DFT results

Q: What does PBEsol give for the cubic Co3Au (111) surface [Pm-3m] (8.4 Å slab)?
A: The magnetic moment is 1.32 μB per atom.

Q: What does LDA give for the hexagonal manganese bismuth (11-20) surface [P63/mmc] (6.5 Å slab)?
A: The magnetic moment is 1.85 μB per atom.

Task: estimate the PW91 result for the L10 NiFe (110) surface [P4/mmm] (10.5 Å slab).
Answer: magnetic moment 1.70 μB per atom

Q: What does PBE give for a thin (001)-oriented layer of CoPtNi (t_film ≈ 13 Å, surface ∥ parent {0001}_hex, Au replacing the outermost Pt)?
A: The magnetic moment is 0.88 μB per atom.

Q: What does PBE give for the (110) surface of RuPtAuCu [Pmm2] (4.5 Å film) (remark: doubtful)?
A: The magnetic moment is 0.12 μB per atom.

Task: estimate the r2SCAN result for BaCo2As2 [I4/mmm].
Answer: magnetic moment 0.18 μB per atom

Q: What does vdW-DF-C09 give for orthorhombic TaTiO4 [Cmmm]?
A: The magnetic moment is 0.11 μB per atom.

Task: estimate the RPBE result for the monoclinic IrCo (001) surface [C2/m] (12.9 Å slab).
Answer: magnetic moment 0.80 μB per atom